First-principles data

## Ge/Zn0.5Cd0.5S0.5Se0.5 heterostructure, (110) orientation, at the in-plane lattice constant of GaAs
HSE06 + spin-orbit coupling results
valence-band offset (Ge minus Zn0.5Cd0.5S0.5Se0.5): 1.62 eV
calculated band gap Eg of Ge: 0.711 eV
calculated band gap Eg of Zn0.5Cd0.5S0.5Se0.5: 2.08 eV